Computed values

the gas-phase reaction Al(NEt2)3 → Al(NHEt)(NEt2)2 + C2H4 was studied in PBE0-D3(BJ) (remark: not checked against measurements), where its molar enthalpy of reaction, Δ_rH_m, at 298 K equals 82.5 kJ mol⁻¹ and its molar reaction entropy Δ_rS_m at 298 K and 1 bar equals 185 J/(mol K).